Pd2NbP2 (P-3m1) was studied in GGA-PBEsol, where its volume equals 15.4 Å³ per atom. Within LDA, vanadium tetraphosphide (C2/c) is found to have a volume of 15.2 Å³ per atom.